First-principles data

a regular Si-O bond near the interface of amorphous SiO2 on amorphous InGaZnO4, 0.4 Å into the amorphous InGaZnO4 from interface 1, total charge 0, reaction: Si-O + H2S → Si-SH + H-O | r²SCAN + transition-state theory with a kT/h prefactor (remark: one path at one site in one model; not checked against measurements) | base-10 logarithm of the zero-point-corrected forward rate in s⁻¹ at 125 °C: -31.9 | base-10 logarithm of the zero-point-corrected forward rate in s⁻¹ at 400 °C: -13.3 | log10 k_r (s⁻¹, ZPE-corrected, T = 125 °C): -12.7 | log10 k_r (s⁻¹, ZPE-corrected, T = 400 °C): -2.0
BHOC(CH3)(CHC(CH3)(O))(ads) on Ni(111) | RPBE//rev-vdW-DF2 (remark: the same calculation in rev-vdW-DF2 missed its lab check) | E_f (vs. BH3(g), H2O(g), CH4(g), H2(g)): 5.21 eV
formation of the CBr3⁺/Cl⁻ ion pair in electron collisions with free CClBr3 molecules | ωB97M-V//ωB97X-D3(BJ) (remark: not checked against measurements) | reaction threshold energy from thermochemistry at 0 K: 7.14 eV
the reaction [CH3][N]1[SiH]2[N]([CH3])[C]12[CH3]* → cyclo[C(CH3)N(CH3)SiHN(CH3)]* on Ir(111) | harmonic transition-state theory on rev-vdW-DF2 (remark: this method missed its lab check on barriers; it probably has a faster way to split; further bonds break past the saddle) | log₁₀ of the backward rate constant k_b (s⁻¹) at 300 °C: 5.0 | log10 of the reactive sticking coefficient at 300 °C: 0.0
SiO2-on-silicon system with (110) substrate orientation, Si atom (bonded to 4 Si at 2.35 to 2.36 Å; 2.5 Å from the defect's centre; 8.4 Å into the Si from the interface) at interstitial H (charge -1; 8.2 Å into the Si from the interface) in a stack | HSE06 ΔSCF (remark: atoms' shifts narrowly missed their lab check; one small model of the interface; the frozen core made Si's shifts 12% too large in test molecules) | Si 2p core-level shift relative to the mean binding energy inside defect-free Si: -0.38 eV
ZnF2(110), reaction Zn(acac)* + F* → Zn vacancy + ZnF(acac)(g) at a top Zn atom (originally bonded to 5 F), 1.65 nm² cell | ωB97M-V//r²SCAN+rVV10 (remark: not checked against measurements) | ΔE_des of the etch product: 3.75 eV
amorphous In-Ga oxide (In:Ga = 1:2), O atom (bonded to 2 In and 1 Ga; to 2 In and 2 Ga without the defect; 2.69 Å from the defect) at interstitial H (charge +1; as a hydroxyl; nearest metals Ga at 2.3 Å, In at 2.5 Å, Ga at 2.7 Å, Ga at 2.8 Å and In at 3.1 Å) | HSE06 on r²SCAN geometries (remark: such values missed their lab check; a learned potential made the glass) | electric quadrupole coupling constant C_Q of the O-17 nucleus: 5.24 MHz
the reaction CH3CHCH2* → CH2CHCH2* + H* on Co/Si-terminated CoSi(100) precovered with 15.4 Si per nm², 1.17 nm² cell | optB88-vdW//rev-vdW-DF2 (remark: the same calculation in rev-vdW-DF2 missed its lab check on clean surfaces' barriers; the surface itself rearranges; the layer rearranges into a higher form than its reference, and a lower one may exist; the barrier may be too high, as the path starts above the reactants' lowest state) | transition-state energy relative to the separately adsorbed products: 1.90 eV
monoclinic HfO2(-111) hydroxylated to 2.3 bridged and 2.3 terminal OH groups/nm², O atom (in C9H17HfN2O3; bonded to O and C; one of 2 alike) of the adsorbed product of the step O-Hf(C5H5)(NMe2)2* + O3 → O-Hf(NMe2)2(C5H5O3)* (earlier: HfCp(NMe2)3 binds at O-H and loses NMe2 as HNMe2), θ = 0.76 nm⁻² | r²SCAN on r²SCAN+rVV10 geometries (remark: the product may have lower forms; less sure, as electrons probably drifted into a level that the hole pulls down) | Bader charge on O in the core-hole state, including the charge of the hole: -0.29 e | gain in QTAIM electron population of the adsorbate due to the core hole (exaggerates the charge transfer): 0.15
clean Rh(111), Xe atom (bonded to Rh of the surface) of reacted XeF2 (split into Xe (on Rh) and 2 × F (on Rh)), θ = 1.01 nm⁻² | PBEsol ΔSCF on r²SCAN+rVV10 geometries (remark: not checked against measurements; other products may be lower) | Xe 3d5/2 binding energy shift relative to Xe bonded to 2 F in gas-phase XeF2, with the work function of the adsorbate-free surface added: -4.48 eV
diamond-cubic germanium [Fd-3m, #227], Ti on a lattice site (TiGe), most stable geometry for each charge state | HSE | charge-state transition level (0/-1) referenced to the VBM: 0.36 eV | shift per unit pressure of the (0/-1) defect level measured from the valence band edge, E_T − E_V: 16 meV/GPa | linear pressure coefficient of E_CBM − ε(0/-1): 35 meV/GPa; vs measured: Ge (Fd-3m): defect level above the valence band = 0.028 eV (for Ti, single acceptor 0/-, substitutional, corrected for Poole-Frenkel effect, DLTS)
CH3C(O)NCH adsorbed on Ru(0001) | rev-vdW-DF2 | d(C–O) in the adsorbate: 1.26 Å
CH2C(ads) → CHC(ads) + H(ads) on Al-terminated Al3Ti(110) | rev-vdW-DF2 (remark: not checked against measurements) | reaction energy E_rxn, non-interacting separate adsorbates: 0.49 eV
amorphous InGaZnO4 (a-InGaZnO4), O atom (bonded to 1 Ga and 2 Zn; 3.87 Å from the defect) at interstitial H (charge +1; as a hydroxyl; nearest metals Zn at 2.4 Å, Zn at 2.5 Å, Zn at 2.5 Å, In at 2.7 Å and Ga at 2.9 Å) | HSE06 on r²SCAN geometries (remark: such values missed their lab check; a learned potential made the glass) | electric quadrupole coupling constant C_Q of the O-17 nucleus: 5.46 MHz
TiSi (titanium monosilicide) [Pnma, #62], boron trapped by the titanium vacancy, B next to 3 Si and 6 Ti, host Si displaced off the lattice sites, including the vacancy's formation, B taken from B2H6 with release of H2, removed Ti referred to the pure element | r²SCAN (remark: not checked against measurements) | solution energy without ZPE correction: 3.84 eV | solution energy E_sol including zero-point energy: 3.49 eV
amorphous indium gallium zinc oxide with an atomic ratio of In:Ga:Zn = 1:3:2, O atom (bonded to 2 Ga and 1 Zn; 2.71 Å from the defect) at an O vacancy holding two H (charge +2; as one H on metal and a hydroxyl; the missing O was bonded to 2 Ga and 1 Zn; nearest metals Ga at 1.7 Å, Zn at 1.9 Å, Ga at 2.5 Å, Ga at 3.1 Å and In at 3.5 Å) | r²SCAN (remark: such values missed their lab check; a learned potential made the glass) | electric quadrupole coupling constant C_Q of the O-17 nucleus: 4.79 MHz | electric-field-gradient (EFG) asymmetry η: 0.62